Formula, Theory, Most stable charge with Fermi level in mid gap [e]
Hf_Mo + H adatom pair in a suspended 2H-MoSe2 monolayer, rev-vdW-DF2, -1